{"formula": "fully H-passivated 4H-SiC(000-1) surface, with one H bonded to every outermost C atom", "case": "etch step (*Si)3CH + Br(g) → (*Si)3C• + HBr(g) (Br• taking H), periodic surface cell, 0.98 nm² in area", "xc": "RPBE//r2SCAN+rVV10", "remark": "not checked against measurements; on the hexagonally stacked one of this polytype's two terraces; without the halogen atom's spin-orbit coupling", "reaction energy at infinite separation of both reactants and products [eV]": 0.37}
{"formula": "interstitial H near the interface of pseudomorphic Al0.25Ga0.75As on GaAs(001)", "case": "7.0 Å into the GaAs from interface 2, bonded to 1 As + 1 Ga at charge +1, bonded to 1 Ga at charge -1", "xc": "TASK", "remark": "one site in one model; its depth differs with its charge; the same calculation in HSE06 missed its lab check", "effective correlation energy U_eff at charge state 0 [eV]": -0.87}